Simulation summary

When Zn<sub>2</sub>SnSiN<sub>4</sub> in I-4, no. 82 (+1% biaxial strain in the (001) plane) is calculated with PBEsol+D3(BJ), the calculated band gap is 1.4 eV.
When Ta<sub>2</sub>Nb<sub>3</sub>Mn in R-3m, no. 166 is calculated with DFT-HSE06 (remark: without LO-TO splitting), the maximum zone-center phonon frequency (no LO-TO splitting) is 364 cm^-1.
We ran DFT-r2SCAN on KMgAs in P4/nmm, no. 129 and found that its atomic volume is 27 Å³ per atom.
We ran vdW-DF-C09 on Fe<sub>2</sub>Ni<sub>4</sub>MgHgN<sub>2</sub> in I4/mmm, no. 139 (remark: doubtful: it includes the strain energy of another functional's geometry) and found that its heat of formation is -0.3 eV per atom.
When NaCaLaBr<sub>6</sub> in P3, no. 143 is calculated with vdW-DF, the atomic volume is 30 Å³ per atom.
When Ti<sub>4</sub>Pt<sub>4</sub>Pb<sub>3</sub>Si in Amm2, no. 38 is calculated with PET-OMAD-S (machine-learned potential), the atomic volume is 19 Å³ per atom.
When Nb<sub>3</sub>WO<sub>8</sub> in Pm-3m, no. 221 (+1.6% uniaxial strain along [111]) is calculated with DFT-HSE06, the calculated band gap is 0.0 eV.
We ran DFT-HSE06 on Sr2FeO2F2 in I4/mmm (remark: doubtful) and found that its calculated band gap is 2.0 eV.
We ran DFT-PBEsol on BaInSb in P3m1, no. 156 and found that its electron effective mass m* is 0.28 mₑ.
We ran DFT (LDA) on tetragonal lithium aluminum selenide in I-42d (remark: doubtful: it includes the strain energy of another functional's geometry) and found that its heat of formation is -1.1 eV per atom.
When Hf<sub>2</sub>Pd<sub>2</sub>LiAg in Amm2, no. 38 is calculated with DFT-PBEsol, the electronic DOS in a window of about ±0.2 eV centered on the Fermi energy is 0.382 states/eV per atom, the G<sub>VRH</sub> is 50.83 GPa, the isotropic Young's modulus in the Voigt–Reuss–Hill (VRH) scheme is 134.9 GPa, the Poisson's ratio (Hill) is 0.328, the longitudinal sound velocity v<sub>l</sub> (polycrystalline) is 4.196 km s⁻¹ and the aggregate shear-wave velocity V<sub>S</sub> is 2.125 km s⁻¹.
We ran DFT-HSE06 on ZnCd<sub>3</sub>SSe<sub>2</sub>Te in Cm, no. 8 (+2% uniaxial strain along [010]) and found that its min. optical phonon freq. at Γ (imag. as negative) is 36.34 cm^-1.
We ran DFT-r2SCAN on La<sub>2</sub>PdIrIn<sub>4</sub> in Amm2, no. 38 and found that its atomic volume is 24 Å³ per atom.
We ran DFT (LDA) on LiHfPdGa in F-43m, no. 216 (remark: without LO-TO splitting) and found that its maximum zone-center phonon frequency (no LO-TO splitting) is 408 cm^-1.
When CdZn<sub>3</sub>Te<sub>2</sub>Se<sub>2</sub> in Amm2, no. 38 is calculated with DFT-HSE06, the largest normal-mode wavenumber at the simulation cell's Brillouin-zone center is 188.6 cm^-1.
We ran AM05 on NbPdPt in I4mm, no. 107 and found that its electronic DOS in a window of about ±0.2 eV centered on the Fermi energy is 0.549 states/eV per atom and its mean Fermi speed is 3.991 10⁵ m/s.